Computed values

With DFT (r2SCAN), we obtain for the (-111) face of Bi14MoO24 (P1) a surface energy per unit area of 0.2 J/m^2.
Calculations on the (100) face of Hf2ZrN4 (Pnma) with DFT (r2SCAN) yield a surface energy per unit area of 1.8 J/m^2.
With DFT (r2SCAN), we obtain for the (20-1) face of Nb2VC3 (C2/m) a surface energy per unit area of 1.4 J/m^2.
With DFT (r2SCAN), we obtain for the (10-2) face of Na3CrF6 (P21/c) (remark: perhaps lowered by a distortion) a surface energy per unit area of 0.5 J/m^2.
With DFT (r2SCAN), we obtain for the (10-11) surface of NiRh3 (P63/mmc) a surface energy per unit area of 2.4 J/m^2.
With DFT (r2SCAN), we obtain for the (110) surface of K2BaSnTe4 (I-42m) a surface energy per unit area of 0.2 J/m^2.
With DFT (r2SCAN), we obtain for the (100) surface of Y3Sc2Ga3O12 (Ia-3d) (remark: may be polar) a surface energy per unit area of 2.1 J/m^2.
With DFT (r2SCAN), we obtain for the (103) surface of Fe3AlSi2 (P4/mmm) (no spin) a surface energy per unit area of 2.5 J/m^2.
Calculations on the (001) face of Nd4GeTe3 (I4/mmm) with DFT (r2SCAN) yield a surface energy per unit area of 0.6 J/m^2.
With r2SCAN+rVV10, we obtain for the (001) face of AgIn3P2Se2 (P-4m2) (remark: may be polar) a surface energy per unit area of 1.0 J/m^2.
With DFT (r2SCAN), we obtain for the (011) face of La2Pd4Cu3 (Cmce) a surface energy per unit area of 1.2 J/m^2.
With DFT (r2SCAN), we obtain for the (001) face of K5Na3Ta5Nb3O24 (P1) (remark: may be polar) a surface energy per unit area of 1.1 J/m^2.
With DFT (r2SCAN), we obtain for the (120) surface of Na3VO4 (Pmn21) a surface energy per unit area of 0.4 J/m^2.
Calculations on the (01-15) face of ordered ScSe0.8S0.2 (R-3m) with DFT (r2SCAN) yield a surface energy per unit area of 0.8 J/m^2.
Calculations on the (023) surface of Y4BiS2 (Cmcm) with DFT (r2SCAN) yield a surface energy per unit area of 0.9 J/m^2.
Calculations on the (11-2) face of In2Ga (C2/m) with r2SCAN+rVV10 (remark: perhaps lowered by a distortion) yield a surface energy per unit area of 0.5 J/m^2.